First-principles data

unsaturated three-coordinated C with three C back-bonds close to the interface of SiO₂ on diamond(111), 0.9 Å into the diamond from interface 1
functional: HSE
remark: one site in one model
net spin magnetic moment in charge state 0: 1 μB
minimum bond length at the C atom (C–C bond), charge state 0: 1.494 Å
IAO partial charge on C (charge state 0): 0.00 e
highest Hirshfeld atomic spin density, on C, q = 0: 0.62 μB